Simulation summary

crystal	symmetry	system	functional	maximum distance from La to its first-shell neighbors [Å]	ΔV/V_0 [%]
La2Ir5PtCd	Cm, No. 8	at 20 gigapascals	r²SCAN	3.705	-9.739